Simulation summary

Compound	Symmetry	Case	Functional	Remark	Result	experimental value
HgPb₃SeTe₃(010) slab	Amm2	thickness t = 6.1 Å	PBEsol	-	surface energy per unit area 0.4 J m-2	-
SeSnTi	P3m1	substitutional In on the Sn site, with 25% indium	PBEsol	-	cell parameter a 3.341 Å; c-axis lattice parameter 6.294 Å; ⟨d⟩ from the doped site to its 12 NNs 3.195 Å; atomic volume change ΔΩ/Ω0 -0.200 %	-
PdAu3	I4/mmm	(100) surface, 4.1 Å film	LDA (VWN)	doubtful: it includes the strain energy of another functional's geometry	surface energy per unit area 1.6 J m-2	-
InLu₃Pt₃Sn₂	Amm2	-	PET-OMAD-S (machine-learned potential)	-	mean atomic volume 20 A^3/atom	-
WC-type niobium nitride(11-20) slab	-	thickness t = 14.8 Å	MACE-MPA-0 (machine-learned potential)	-	surface energy per unit area 2.4 J m-2	-
monoclinic gallium telluride	-	ultrathin sheet, layer count 2	PBE0@PBE	-	electron affinity (EA) 3.1 eV	-
GaIn₂O₆Sc	R3	-	SevenNet-0 (machine-learned potential)	-	G_VRH 60.76 GPa; E_VRH 162.2 GPa; single-crystal elastic constant C11 272.5 GPa; single-crystal elastic constant C12 144.1 GPa; single-crystal elastic constant C13 110.7 GPa; single-crystal elastic constant C33 216.3 GPa	-
beta-zirconium monosilicide(001) slab	-	thickness t = 13.1 Å	PBEsol	-	surface energy per unit area 2.0 J m-2	-
orthorhombic lithium indium diselenide	-	neutral In monovacancy, supercell size: 32 atoms	HSEsol	-	calculated max. energy gap near EF 1.467 eV; calculated HOMO-LUMO gap 0.660 eV; net spin magnetisation per cell 1 μB; maximum site-projected spin moment 0.275 μB	undoped LiInSe2 (Pna21): band gap = 2.86 eV
zirconium nitride fluoride(110) slab	F-43m	thickness t = 3.6 Å	PBEsol	-	IP 5.7 eV	-
InGaAl4N6	P3m1	-	r²SCAN	-	calculated max. energy gap near EF 1.657 eV; calculated HOMO-LUMO gap 1.657 eV	-
ordered Sn₀.₀₆₂₅Ge₀.₀₆₂₅Si₀.₈₇₅	P-42m	-	LDA	-	cell parameter a 5.489 Å; c-axis lattice parameter 10.97 Å	-
B2 TiZn(110) slab	-	thickness t = 8.8 Å	LDA	doubtful: it includes the strain energy of another functional's geometry	surface energy per unit area 2.3 J m-2	-
hafnium disulfide	-	ultrathin sheet	PBEsol	-	IP 6.3 eV	-
InGaAlAs3	P3m1	-	PBEsol	-	cell parameter a 4.114 Å; c-axis lattice parameter 10.08 Å; volumetric mass density 4.904 g cm⁻³; average distance from each atom to its closest neighbor 2.483 Å; shortest nearest-neighbor distance 2.453 Å	-
NaLiAsPN4	I-4	(100) surface, 9.9 Å film	PBEsol	-	average distance from each atom to its closest neighbor 1.788 Å; extent of the slab's atomic coordinates along the surface normal 10.57 Å; shortest nearest-neighbor distance 1.550 Å	-
Mo₃NbTa(11-20) slab	R3m	thickness t = 9.1 Å	PBE	-	WF 4.4 eV	-
CGeSi₁₀	P1	neutral Si monovacancy (site 3 of 10), supercell size: 36 atoms, reference: pure elements	PBE	-	defect formation energy 2.7 eV	-
Hf₄OS₇	P1	substitutional Cl on the S site (site 2 of 7), with 14.3% chlorine	PBEsol	-	cell parameter a 6.017 Å; lattice constant b 6.009 Å; c-axis lattice parameter 6.305 Å; ⟨d⟩ from the doped site to its 3 NNs 2.638 Å; atomic volume change ΔΩ/Ω0 0.052 %	-
ordered Mg₀.₅Cd₀.₅Al₂O₄	F-43m	-	r²SCAN+D4	-	calculated max. energy gap near EF 4.119 eV; calculated HOMO-LUMO gap 4.119 eV	-
ordered Al₀.₅In₀.₅P₀.₅As₀.₅	Pm	-	LDA	doubtful: it includes the strain energy of another functional's geometry	In₂PAs–Al₂PAs mixing energy (R3m endmembers as reference) 8.029 meV per atom	-
rocksalt potassium iodide	-	substitutional Cl on the I site, 1 of 16 replaced	PBE0@PBE	-	calculated max. energy gap near EF 5.540 eV; calculated HOMO-LUMO gap 5.540 eV	undoped KI (B1 (NaCl-type), Fm-3m): band gap = 6.2 eV
Al₉BaFe₂	P6/mmm	substitutional Ni on the Fe site, 1 of 4 replaced	LAK	-	density of states within about 0.4 eV of the Fermi energy 0.415 states/eV per atom	-
ordered BiSbSe₀.₅S₀.₅Te₂	-	ultrathin sheet	SevenNet-0+D3(BJ) (machine-learned potential)	doubtful: the cell and its end members may not have kept one structure	mixing energy relative to isostructural BiSbSeTe₂ and BiSbSTe₂ sheets 0.106 meV per atom	-